First-principles data

According to r2SCAN+rVV10, single Hf atom on unsupported 1H-phase MoTe₂ monolayer with one Mo atom removed (at its adsorption site) (remark: this method missed its lab check) has an atom-to-midplane distance of the sheet of 0.00 Å.
At the r2SCAN meta-GGA level, a Zn atom (bonded to 5 O; to 4 O without the defect; 2.66 Å from the defect) at interstitial H (charge -1; as a hydroxyl; nearest metals Zn at 2.5 Å, Ga at 2.6 Å, Ga at 2.6 Å, Zn at 2.7 Å and Zn at 2.9 Å) in amorphous Ga-Zn-O with Ga:Zn = 1:1 (remark: not checked against measurements; a learned potential made the glass; metals trap two of the electrons; without the cell's charged background, about 0.2 eV higher per unit of positive charge; with the core hole its sign may differ) shows an initial-state Zn 1s binding energy relative to the average for zinc in the defect-free film of -0.32 eV and a defect-induced initial-state shift in the Zn 1s binding energy of the same atom of -0.19 eV.
According to HSE06 ΔSCF on r2SCAN+rVV10 geometries, a surface Al atom (bonded to 5 O, and to Cl of the adsorbate; 1.7 Å below the adsorbate-free surface's top heavy atom; one of 2 alike) beside intact adsorbed HfCl4 on hydroxylated α-Al₂O₃(1-102) (4.1 terminal OH/nm², 4.1 bridging OH/nm²) (areal coverage of 0.82 per square nanometer) (remark: its lab check passed, but had no case like this; its calibration, in a metal, may not carry over; a bond of the surface opens) has a BE(Al 2p3/2) relative to E_vac of the surface prior to adsorption (single-line experimental calibration) of 78.98 eV.
At the LAK on r2SCAN geometries level, an O atom (neighbours Ga at 1.87 Å (which has 5 O), Ga at 1.92 Å (4 O), In at 2.33 Å (6 O), In at 2.45 Å (6 O); 1.84 Å from the defect) at an O vacancy (charge +2; the missing O was bonded to 3 In and 1 Ga; nearest metals In at 2.1 Å, Ga at 2.4 Å, In at 2.5 Å, In at 2.7 Å and Ga at 3.3 Å) in amorphous In-Ga-O with In:Ga = 3:1 (remark: such values missed their lab check; a learned potential made the glass) shows an electric quadrupole coupling constant C_Q of the O-17 nucleus of 4.93 MHz and a quadrupolar asymmetry parameter η_Q of 0.32.
At the r2SCAN on HSE06 geometries level, N substituting for O next to Al substituting for In in cubic In₂O₃ (charge +2, spin 1/2, on the In site with 6 O at a mean 2.19 Å, about C1 symmetry, nucleus: In with 6 O at 2.10 to 2.28 Å, 3.18 Å from the atom with the most spin) shows a ¹¹⁵In nuclear quadrupole coupling constant of 187 MHz and a site spin magnetisation (Voronoi-cell integration) of 0.005 electrons.
According to RPBE//rev-vdW-DF2, acac release from surface-bound Al(C₂H₅)₂(acac) on Al-terminated NiAl(100), with both fragments remaining adsorbed (acac: acetylacetonate) (remark: this method puts whole depositions too far uphill) has a reaction energy at infinite separation of the adsorbed species of 0.04 eV.
According to HSE06 on r2SCAN geometries, a Ga atom (bonded to 4 O; 2.90 Å from the defect) at an O vacancy with one H 3.7 Å away (charge -1; as H on metal; the missing O was bonded to 2 Ga and 1 Zn; the metals nearest to the vacant site are Zn at 1.4 Å, In at 1.9 Å, Zn at 2.3 Å, Ga at 3.0 Å and Zn at 3.3 Å) in amorphous oxide with a metal composition of In:Ga:Zn = 1:1:2 (remark: such values missed their lab check; a learned potential made the glass; metals trap two of the electrons, and in HSE06 such forms are almost never as stable as charge +1; the sign means little, as η is near 1) has a NQCC C_Q for Ga-71 of 11.9 MHz.
At the r2SCAN+rVV10 level, the reaction Ca-O + H2 → Ca-H + H-O of one molecule with one Ca-O bond in a-CaMgSi₂O₆ (at one 2.24 Å bond picked for a low transition state, with the attacked Ca bonded to 5 O, and the leaving O to 1 Si, 1 Mg and 1 Ca at angles of 99° and 107° to the bond, with the molecule beside it, before it reacts) (remark: a learned potential made the glass; other bonds change too) shows a net atomic charge on the attacked Ca (Bader) of 1.61 e, a net atomic charge of the leaving O from Bader analysis of -1.60 e, an AIM charge on the attacking hydrogen atom from the reactant molecule of -0.07 e and a net atomic charge of the transferred H from Bader analysis of 0.05 e.
At the PBE0-D3(BJ)//ωB97X-D3(BJ) level, InCp + HCl → InCl + CpH (gas phase) (remark: the same calculation in ωB97M-V missed its lab check on activation energies) shows a 298 K activation enthalpy for the singlet channel measured from the separated-reactant asymptote of 20.6 kJ/mol.
According to r2SCAN-D4//ωB97X-D3(BJ), the gas-phase abstraction Mo((CH3)3CN)2(N(CH3)2)2 + CH3 → Mo((CH3)3CN)2(CH3NCH2)(N(CH3)2) + CH4 (remark: the same calculation in ωB97M-V missed its lab check on transition metals' reaction enthalpies) has a ΔH_rxn at 298 K of -71.5 kJ/mol.
According to HSE06 hybrid DFT, F at an interstitial site in ZnTe (lowest-energy state along the hop path) (remark: not checked against measurements) has a relaxation volume for q = -1, E_F at the VBM of 3.5 Å³ and a relaxation volume ΔV_rel of the -1 charge state, Fermi energy at the conduction band edge of -14.0 Å³.
At the RPBE//rev-vdW-DF2 level, the reaction Al(hfac)(CH3)* → Al(CH3)* + hfac* on Al/Cu-terminated η2-CuAl(001) (axes b < c < a) (hfac: hexafluoroacetylacetonate) (remark: this method puts whole depositions too far uphill) shows a reaction energy at infinite separation of the adsorbed species of 0.84 eV.
At the binary-encounter-Bethe (BEB) theory on G0W0 levels//ωB97X-D3(BJ) level, gaseous CrOF2 (name: difluorooxochromium) (remark: not checked against measurements) shows an electron-impact total ionization cross section (TICS) at 12 eV of 0.00442 Å², an electron-impact total ionization cross section (TICS) at 15 eV of 0.146 Å², an electron-impact total ionization cross section (TICS) at 20 eV of 1.35 Å², an electron-impact total ionization cross section (TICS) at 30 eV of 3.44 Å², an electron-impact total ionization cross section (TICS) at 50 eV of 5.65 Å² and an electron-impact total ionization cross section (TICS) at 70 eV of 6.60 Å².
According to rev-vdW-DF2//r2SCAN+rVV10, the etch step (*N)2(*NH)SiF + HF(g) + H2O(g) → (*N)2SiF2···*NH2 + H2O(g) (HF adding across the Si-N back bond (to *NH), with H2O as the proton's relay; biaxially strained by -2%) on NH₂/NH-terminated β-Si₃N₄(0001) (6.0 NH₂/nm², 6.0 NH/nm²) (A_cell = 1.44 nm²) (remark: r2SCAN+rVV10 missed its lab check on barriers; other bonds change too) has an E_a (from the adsorbed state) of 1.29 eV, an E_TS (relative to separated reactants) of 0.01 eV, an E_a,rev (from an intermediate) of 0.75 eV and a max(E_later − E_earlier) over all pairs of states on the reaction pathway, desorption included of 1.52 eV.
At the harmonic transition-state theory on RPBE//rev-vdW-DF2 level, the reaction Ru(acac)3* → Ru(CH3C(O)CHC(CH2)O)(acac)2* + H* on Ru(10-15) precovered with 10.6 B per nm² (1.69 nm² cell, acac: acetylacetonate) (remark: the surface itself rearranges; the program warned about an electronic state; the search may have missed a lower arrangement of the layer; may be too fast, as any rise to the separated fragments isn't counted) shows a decadic logarithm of the forward rate coefficient in s⁻¹ at 200 °C of 10.0, a decadic logarithm of the forward rate coefficient in s⁻¹ at 300 °C of 10.5 and a decadic logarithm of the forward rate coefficient in s⁻¹ at 400 °C of 10.9.
According to DFT-LDA, layered hexagonal (held flat) Zn0.67Mg0.33O with Ge on 4.17% of the cation sites and compensating vacancies on 4.17% of the cation sites (stress-free, one quasi-random Zn28Mg16Ge2O48 cell) (remark: not checked against measurements) has a ΔE relative to wurtzite of 13.5 meV per formula unit.
According to DD-PBE0 on r2SCAN geometries, an extra Pt atom in amorphous Al2O3 (charge -1, Fermi level at mid-gap, mean over cells' lowest sites) (remark: not checked against measurements; a learned potential made the glass) has a solution energy relative to a free Pt atom of -0.17 eV.
According to HSE06 hybrid DFT, W substituting for Hf next to Al substituting for Zr in HfZrO₄ in Pc (polar orthorhombic phase, Hf and Zr in alternate (001) planes, charge -3, spin 1, about C1 symmetry, nucleus: Zr with 7 O at 2.04 to 2.29 Å, 3.44 Å from the atom with the most spin) (remark: hardly checked against measurements for such a metal; the isotropic part is numerically unsure by about 3 MHz; the isotropic part lacks core polarization) has an isotropic component of the ⁹¹Zr hyperfine tensor of -7.03 MHz.
According to r2SCAN meta-GGA, an O atom (bonded to 4 In; 3.44 Å from the defect) at interstitial H (charge +1; as a hydroxyl; nearest metals In at 2.3 Å, In at 2.6 Å, In at 2.7 Å, In at 2.9 Å and In at 3.3 Å) in amorphous oxide with a metal composition of In:Ga:Zn = 3:1:1 (remark: such values missed their lab check; a learned potential made the glass; includes a lasting rearrangement of the glass) has an electric quadrupole coupling constant C_Q of the O-17 nucleus of 2.03 MHz and a quadrupolar asymmetry parameter η_Q of 0.29.
According to r2SCAN-D4/SMD//B3LYP-D4, the Si–N scission of a water-solvated silicon nitride cluster (Si(NH₂)₂(OH)-N(SiH₃)₂) by H₃PO₄ in combination with the H₃O⁺ cation (associative mechanism, 3 additional explicit waters, preformed etchant complex at 1 mol/L) (remark: this method missed its lab check; the change with temperature is unreliable; probably overstates the barrier, as another protonated group would leave first; ωB97M-V's Si-N barriers are far below those from measured etch rates) has a log10 of the per-bond transition state theory rate in s⁻¹ at 80 °C with 1 M preformed etchant complex of 7.5 and a log10 of the per-bond transition state theory rate in s⁻¹ at 160 °C with 1 M preformed etchant complex of 8.4.
At the RPBE level, W diffusion along the coincidence interface of Mo(110) with Ti-terminated TiN(111) (matched at 14:13 surface cells, rotated by 0.8°, TiN strained by 0.2% and -2.7%) (remark: the same calculation in r2SCAN missed its lab check; an idealized interface) shows a ΔE_sub of W relative to the most stable W state there of 0.00 eV and an E(W_Mo + V_Mo pair) − E(most stable W state there) of 2.68 eV.
According to HSE06 hybrid DFT, H at an interstitial site next to Li substituting for Ga in beta-Ga₂O₃ (charge +1, spin 1, on the Ga site with 4 O at a mean 1.84 Å, about Cs symmetry, nucleus: Ga with 4 O at 1.82 to 1.89 Å, 1.89 Å from the atom with the most spin, mean of 2 alike) has a site spin magnetisation (Voronoi-cell integration) of -0.006 electrons, a site-projected net spin of s character (PAW sphere) of -0.005 electrons, a local p-channel spin population (PAW-sphere projection) of -0.010 electrons and an integrated d spin density inside the atomic PAW sphere of 0.005 electrons.
According to HISS, an O vacancy with 2 of its neighboring O swapped for 2 N, near the a-La₂O₃/a-SiO₂ interface (d_int = 1.8 Å (in a-La₂O₃, from interface #1)) (remark: one site in one model; shallow levels aren't counted; involves a charge at which two N have bonded as N2 or its anion; the defect moves or rebonds away from this site; includes a wider rearrangement of the stack) has an energetically favored charge state with the Fermi level at the top of the valence band of amorphous La₂O₃ of 6 e and a stable charge q with the Fermi energy at the amorphous La₂O₃ conduction-band edge of -2 e.
According to RPBE, a regular Si-O bond near the interface of HfO2/nitrided SiO2 on Si(001) (1.4 Å into the amorphous SiO2 from interface 2, the first interface of SiO2 with HfO2, total charge 0, reaction: Si-O + H2O → Si-OH + H-O) (remark: one path at one site in one model; not checked against measurements) has a saddle-point energy relative to the neutral site and H₂O at infinite separation of 1.43 eV and a relative energy of the final state (zero: separated neutral site and H₂O gas molecule) of 0.96 eV.